Simulation summary

compound, space group, system, functional, enthalpy of formation [eV/atom]
hexagonal In2Bi, P63/mmc, -, r2SCAN, 0.0
rhombohedral Cs3P2Br9, R3m, -, r²SCAN+rVV10, -1.1
monoclinic KTaSe3, C2/m, no spin, r²SCAN+rVV10, -1.1
LiBeP, P4/nmm, -, HSE06, -0.7
rhombohedral Li3AgC4, R32, -, r2SCAN, 0.2
NaMn3O6H2, C2/m, -, r2SCAN, -1.8
tetragonal ThMn2GaGe, P4/nmm, -, r2SCAN, -0.5
tetragonal Cs3Ni2I7, I4/mmm, -, r²SCAN+rVV10, -1.0